Formula & Symmetry & Theory & Total magnetic moment per atom [μB/atom] \\
\hline
KPdTaSe3 (potassium palladium tantalum selenide) & Cmcm & optB86b-vdW & 0.00 \\
Fe2Cr2O9 & R-3 & r2SCAN+U & 0.00 \\